| Compound | Space group | Theory | Incompressibility [GPa] |
|---|---|---|---|
| YB | Cmcm | r²SCAN+rVV10 | 72 |